Relaxed structures from a DFT study of Ga on Si's site next to S on C's site in SiC (P63mc); 4H polytype

They can include metastable forms, forms that only their symmetry keeps from distorting, and reference structures, such as a clean host or a free molecule. Many lattices were held, and may come from another functional. Learned potentials proposed many of the starting structures, and made any amorphous part.

A supercell with the defect (47 C, 1 Ga, 1 S and 47 Si atoms, charge +1), relaxed in r2SCAN:
96
Lattice="9.2337 5.3311 0 -9.2337 5.3311 0 0 5.3311 10.0772" pbc="T T T"
Si -4.617 2.681 0.008
Si -1.538 2.669 0.03
Si 3.061 5.324 0.018
Si 6.162 5.335 0.013
Si -4.635 7.987 0.013
Si -1.519 7.99 0.01
Si 1.539 7.998 0.003
Si 0.008 10.66 0.035
C -1.536 2.671 1.909
C 1.538 2.661 1.885
C -6.163 5.331 1.883
C -3.077 5.332 1.9
C 0.009 5.333 1.885
C 3.077 5.329 1.895
C 6.144 5.326 1.895
C -4.625 7.999 1.89
C -1.531 8.002 1.889
C 1.542 7.995 1.892
C 4.615 7.989 1.886
C 0.015 10.657 1.914
Si 0.006 1.775 2.525
Si -4.639 4.43 2.483
Si -1.514 4.436 2.496
Si 1.545 4.435 2.516
Si 4.614 4.443 2.526
Si -6.161 7.105 2.517
Si -3.076 7.133 2.488
Si 0.006 7.108 2.523
Si 3.075 7.104 2.521
Si 6.157 7.106 2.52
Si -1.535 9.783 2.519
Si 1.542 9.768 2.53
C -1.513 4.435 4.392
C 1.552 4.435 4.398
C -6.155 7.106 4.412
C -3.075 7.135 4.385
C 0.004 7.109 4.415
C 3.079 7.105 4.414
C 6.156 7.107 4.414
C -4.613 9.771 4.417
C -1.536 9.787 4.399
C 1.543 9.77 4.421
C 4.593 9.758 4.377
C 0.005 12.444 4.417
Si -3.079 5.332 4.723
Si 0.03 5.333 5.033
Si 3.082 5.328 5.032
Si -7.693 8 5.039
Si -4.627 8.002 5.029
Si -1.523 8.022 5.032
Si 1.541 7.996 5.043
Si 4.616 7.982 5.028
Si 7.696 7.987 5.029
Si -3.074 10.661 5.039
Si 0.002 10.668 5.031
Si 3.067 10.668 5.029
C 0.121 5.27 6.882
C -4.626 8.022 6.926
C 1.538 7.997 6.93
C 4.592 7.967 6.925
C -1.532 8.131 6.882
S 6.121 10.643 6.884
C -6.136 10.66 6.919
C -3.081 10.675 6.929
C 0.009 10.682 6.919
C 3.041 10.657 6.925
C -1.521 13.307 6.926
C 1.549 13.318 6.928
Si 1.574 6.209 7.548
Si 0.006 8.924 7.549
Si 6.15 8.633 7.643
Si -6.173 8.91 7.559
Si -3.066 8.907 7.563
Si 3.063 8.88 7.571
Si -4.625 11.524 7.559
Si -1.527 11.526 7.558
Si 1.511 11.561 7.559
Si 4.394 11.673 7.643
Si 0.024 14.218 7.563
Ga -1.276 6.371 7.666
C 1.536 6.219 9.447
C -6.159 8.889 9.452
C -3.076 8.884 9.459
C -0.004 8.887 9.45
C 3.075 8.887 9.458
C 6.153 8.867 9.476
C -4.62 11.548 9.456
C -1.538 11.55 9.454
C 1.536 11.553 9.454
C 4.599 11.557 9.474
C 0.002 14.221 9.457
C -1.532 6.222 9.592
Si 1.532 7.992 10.072
Si -6.165 10.664 10.073
Si -3.077 10.661 10.076
Si 0.002 10.659 10.075

A supercell with the defect (47 C, 1 Ga, 1 S and 47 Si atoms, charge +1), relaxed in HSE06:
96
Lattice="9.2337 5.3311 0 -9.2337 5.3311 0 0 5.3311 10.0772" pbc="T T T"
Si -4.617 2.681 0.008
Si -1.537 2.669 0.03
Si -3.076 5.33 -0.001
Si 3.061 5.324 0.018
Si 6.162 5.335 0.012
Si -4.635 7.988 0.013
Si -1.519 7.991 0.01
Si 1.539 7.999 0.003
Si 0.008 10.66 0.035
C -1.536 2.671 1.909
C 1.538 2.661 1.885
C -6.164 5.331 1.882
C -3.077 5.332 1.902
C 0.009 5.334 1.885
C 3.077 5.329 1.896
C 6.144 5.326 1.895
C -4.626 7.999 1.891
C -1.53 8.002 1.889
C 1.542 7.995 1.892
C 4.615 7.989 1.887
C 0.015 10.657 1.914
Si 0.006 1.775 2.525
Si -4.64 4.43 2.483
Si -1.513 4.436 2.497
Si 1.545 4.434 2.515
Si 4.614 4.443 2.526
Si -6.161 7.105 2.517
Si -3.076 7.134 2.488
Si 0.007 7.108 2.523
Si 3.075 7.104 2.521
Si 6.157 7.106 2.519
Si -1.535 9.783 2.518
Si 1.542 9.767 2.53
C -1.512 4.434 4.393
C 1.552 4.435 4.397
C -6.155 7.105 4.413
C -3.075 7.136 4.385
C 0.004 7.109 4.415
C 3.079 7.105 4.415
C 6.156 7.107 4.415
C -4.613 9.771 4.417
C -1.537 9.787 4.399
C 1.543 9.77 4.421
C 4.592 9.757 4.377
C 0.005 12.443 4.417
Si -3.079 5.331 4.718
Si 0.031 5.332 5.033
Si 3.082 5.327 5.031
Si -7.693 8 5.038
Si -4.627 8.002 5.029
Si -1.523 8.023 5.031
Si 1.541 7.996 5.042
Si 4.616 7.981 5.027
Si 7.696 7.987 5.029
Si -3.074 10.661 5.038
Si 0.002 10.667 5.031
Si 3.067 10.668 5.029
C 0.121 5.27 6.883
C -4.626 8.023 6.926
C 1.538 7.996 6.93
C 4.591 7.966 6.926
C -1.532 8.131 6.883
S 6.118 10.641 6.883
C -6.135 10.66 6.919
C -3.081 10.676 6.929
C 0.009 10.683 6.919
C 3.04 10.657 6.925
C -1.52 13.307 6.926
C 1.55 13.318 6.928
Si 1.575 6.208 7.548
Si 0.007 8.925 7.548
Si 6.15 8.631 7.644
Si -6.173 8.91 7.559
Si -3.066 8.908 7.563
Si 3.063 8.88 7.571
Si -4.625 11.524 7.559
Si -1.527 11.526 7.558
Si 1.511 11.561 7.559
Si 4.391 11.674 7.643
Si 0.025 14.217 7.563
Ga -1.274 6.372 7.667
C 1.536 6.219 9.447
C -0.004 8.888 9.45
C -6.158 8.889 9.452
C -3.076 8.885 9.46
C 3.075 8.887 9.458
C 6.153 8.868 9.477
C -4.62 11.549 9.456
C -1.538 11.55 9.454
C 1.537 11.553 9.453
C 4.599 11.557 9.474
C 0.002 14.221 9.457
C -1.532 6.223 9.592
Si 1.532 7.992 10.072
Si -6.165 10.665 10.073
Si 0.002 10.66 10.075

A supercell with the defect (47 C, 1 Ga, 1 S and 47 Si atoms, charge +1), relaxed in PBEsol:
96
Lattice="9.2337 5.3311 0 -9.2337 5.3311 0 0 5.3311 10.0772" pbc="T T T"
Si -4.617 2.68 0.008
Si -1.537 2.669 0.029
Si -3.076 5.33 0
Si 3.061 5.324 0.018
Si 6.161 5.334 0.01
Si -4.636 7.988 0.013
Si -1.518 7.991 0.01
Si 1.539 7.998 0.003
Si 0.009 10.659 0.034
C -1.536 2.67 1.909
C 1.538 2.661 1.885
C -6.164 5.331 1.882
C -3.077 5.332 1.904
C 0.01 5.334 1.884
C 3.077 5.329 1.896
C 6.144 5.325 1.895
C -4.626 7.999 1.891
C -1.53 8.002 1.889
C 1.542 7.995 1.892
C 4.615 7.988 1.887
C 0.015 10.657 1.914
Si 0.006 1.775 2.525
Si -4.64 4.43 2.483
Si -1.513 4.436 2.497
Si 1.545 4.434 2.516
Si 4.614 4.443 2.527
Si -6.161 7.105 2.518
Si -3.076 7.135 2.488
Si 0.007 7.108 2.523
Si 3.075 7.104 2.521
Si 6.158 7.106 2.52
Si -1.536 9.783 2.518
Si 1.542 9.767 2.53
C -1.509 4.433 4.393
C 1.552 4.435 4.398
C -6.155 7.106 4.413
C -3.074 7.139 4.386
C 0.004 7.109 4.415
C 3.078 7.105 4.414
C 6.157 7.107 4.414
C -4.612 9.772 4.417
C -1.537 9.787 4.399
C 1.543 9.77 4.421
C 4.59 9.756 4.377
C 0.006 12.443 4.417
Si -3.079 5.332 4.716
Si 0.03 5.333 5.033
Si 3.081 5.328 5.032
Si -7.693 8 5.039
Si -4.626 8.002 5.03
Si -1.523 8.022 5.031
Si 1.541 7.996 5.043
Si 4.616 7.982 5.028
Si 7.697 7.987 5.029
Si -3.074 10.661 5.039
Si 0.002 10.667 5.031
Si 3.067 10.668 5.03
C 0.117 5.272 6.883
C -4.625 8.025 6.925
C 1.537 7.996 6.93
C 4.589 7.967 6.924
C -1.533 8.127 6.883
S 6.125 10.645 6.883
C -6.136 10.661 6.918
C -3.08 10.676 6.929
C 0.009 10.682 6.918
C 3.04 10.655 6.924
C -1.518 13.307 6.925
C 1.55 13.319 6.927
Si 1.573 6.21 7.549
Si 0.007 8.924 7.549
Si 6.15 8.63 7.644
Si -6.174 8.91 7.559
Si -3.067 8.907 7.564
Si 3.063 8.88 7.571
Si -4.625 11.525 7.56
Si -1.527 11.526 7.558
Si 1.511 11.561 7.559
Si 4.391 11.675 7.644
Si 0.024 14.217 7.563
Ga -1.274 6.372 7.666
C 1.536 6.219 9.447
C -0.004 8.887 9.449
C -6.158 8.888 9.452
C -3.076 8.885 9.46
C 3.075 8.887 9.458
C 6.153 8.868 9.478
C -4.619 11.549 9.456
C -1.538 11.55 9.455
C 1.537 11.553 9.453
C 4.6 11.557 9.476
C 0.002 14.221 9.457
C -1.532 6.222 9.587
Si 1.532 7.992 10.072
Si -6.165 10.664 10.073
Si 0.003 10.659 10.074

A supercell with the defect (47 C, 1 Ga, 1 S and 47 Si atoms, charge +1), relaxed in RPBE:
96
Lattice="9.2337 5.3311 0 -9.2337 5.3311 0 0 5.3311 10.0772" pbc="T T T"
Si -4.617 2.68 0.008
Si -1.538 2.67 0.031
Si -3.077 5.33 0
Si 3.061 5.324 0.018
Si 6.16 5.334 0.012
Si -4.636 7.988 0.013
Si -1.519 7.991 0.01
Si 1.539 7.998 0.003
Si 0.009 10.659 0.036
C -1.537 2.671 1.91
C 1.538 2.661 1.884
C -6.164 5.331 1.882
C -3.077 5.332 1.904
C 0.01 5.334 1.884
C 3.077 5.328 1.896
C 6.143 5.325 1.896
C -4.627 7.999 1.891
C -1.53 8.002 1.889
C 1.542 7.995 1.892
C 4.615 7.988 1.887
C 0.016 10.656 1.915
Si 0.006 1.775 2.525
Si -4.64 4.429 2.483
Si -1.513 4.436 2.497
Si 1.545 4.434 2.515
Si 4.614 4.443 2.527
Si -6.161 7.105 2.518
Si -3.076 7.135 2.488
Si 0.007 7.108 2.523
Si 3.075 7.104 2.521
Si 6.157 7.106 2.52
Si -1.536 9.784 2.518
Si 1.542 9.767 2.531
C -1.509 4.433 4.393
C 1.553 4.434 4.396
C -6.155 7.105 4.412
C -3.074 7.139 4.386
C 0.004 7.109 4.415
C 3.078 7.105 4.414
C 6.156 7.107 4.414
C -4.612 9.772 4.417
C -1.537 9.788 4.398
C 1.543 9.77 4.421
C 4.59 9.756 4.377
C 0.006 12.443 4.417
Si -3.079 5.332 4.714
Si 0.031 5.332 5.031
Si 3.082 5.328 5.031
Si -7.692 8 5.038
Si -4.626 8.002 5.029
Si -1.523 8.023 5.03
Si 1.541 7.996 5.043
Si 4.616 7.982 5.028
Si 7.697 7.987 5.029
Si -3.074 10.661 5.039
Si 0.002 10.667 5.031
Si 3.067 10.668 5.029
C 0.124 5.267 6.88
C -4.625 8.025 6.925
C 1.537 7.996 6.93
C 4.588 7.967 6.924
C -1.534 8.134 6.88
S 6.119 10.642 6.881
C -6.135 10.66 6.918
C -3.081 10.677 6.929
C 0.009 10.683 6.918
C 3.039 10.654 6.924
C -1.518 13.307 6.925
C 1.551 13.318 6.927
Si 1.575 6.209 7.548
Si 0.007 8.925 7.549
Si 6.149 8.629 7.644
Si -6.173 8.91 7.559
Si -3.068 8.909 7.564
Si 3.062 8.879 7.571
Si -4.624 11.525 7.56
Si -1.528 11.527 7.559
Si 1.512 11.561 7.56
Si 4.39 11.675 7.644
Si 0.025 14.216 7.563
Ga -1.271 6.373 7.668
C 1.536 6.219 9.446
C -0.005 8.887 9.449
C -6.158 8.888 9.452
C -3.076 8.885 9.46
C 3.075 8.887 9.458
C 6.152 8.868 9.479
C -4.62 11.549 9.456
C -1.539 11.55 9.455
C 1.537 11.553 9.453
C 4.6 11.556 9.476
C 0.002 14.221 9.457
C -1.533 6.222 9.596
Si 1.531 7.992 10.071
Si -6.165 10.664 10.072
Si 0.002 10.659 10.074
